Measurements on RbF (rock salt, Fm-3m) find a band gap of 10.3 eV (mostly low-temperature values). We ran DD-RSH-CAM with spin-orbit coupling on RbF (rubidium fluoride) (#194) and found that its calculated bandgap energy is 11.34 eV.

Experimentally, ZnI2 (I41/acd) has a formation enthalpy of -209 kJ/mol (298 K). When ZnI₂ (zinc iodide) (#43) is calculated with r²SCAN+rVV10, the ΔEf is -0.65 eV/atom.

We ran r²SCAN on Ti4CuAu3 (Amm2) and found that its magnetic moment is 0.00 μ_B/atom.

We ran r²SCAN+rVV10 on the rhenium technetium iodide Re₂TcI₉ (#11) and found that its ΔEf is -0.10 eV/atom.

We ran r²SCAN+rVV10, for its lowest face on NaSc36As32Te8 (P3m1) and found that its E_surf is 0.23 J/m2 and its work function Φ is 4.49 eV.

We ran r²SCAN+rVV10 on the (0001) surface plane of Pt-Cu compound Pt₂Cu (#164) and found that its vacuum work function is 5.73 eV.

We ran the study of a defect in HSE06 (with r²SCAN's lattice and size correction) on a missing S atom in CdCuGeLiS₄ (#7) and found that its ΔE between deepest V_anion level and nearest band edge (HSE06) is 0.49 eV and its EC − ED (HSE06) is 1.93 eV.

We ran r²SCAN on AlGe₁₄Si (#160) and found that its ΔEf is 0.03 eV/atom.

We ran r²SCAN with spin-orbit coupling, by independent particles and with the shift to HSE06's gap, at long wavelengths on Ba₇Hf₄O₁₇ (#15) (gap: HSE06, wavelength: 589, thickness: 500) and found that its n(0) (IPA, with SOC) is 1.96 and its long-wavelength birefringence in the independent-particle approximation with spin-orbit coupling is 0.012.

We ran r²SCAN on ordered Ba₀.₅Ca₀.₅H₂(010) surface (#2) and found that its surface energy is 0.43 J/m2.

We ran r²SCAN on the (112) surface plane of Ir-Sn compound Ir₅Sn₇ (#107) and found that its surface energy is 1.23 J/m2.

We ran r²SCAN on GeS₄Y₄(201) surface (#12) and found that its vacuum work function is 3.92 eV.

When AsH₄Si₂ (#148) is calculated with DD-RSH-CAM with spin-orbit coupling, the calculated bandgap energy is 5.16 eV.

We ran the study of a defect (r²SCAN+rVV10, against HSE06's band edges) on an O-for-N substitution in ordered Cd₀.₅Zn₀.₅SnN₂ (#82) and found that its mid-gap defect formation energy in the most favourable chemical-potential limit is -0.76 eV.

When the (310) surface plane of MoB (molybdenum monoboride) (#62) is calculated with r²SCAN, the surface energy is 2.87 J/m2.

When ScHf3Pt4Sn4 (P-43m) is calculated with r²SCAN, the magnetic moment is 0.00 μ_B/atom.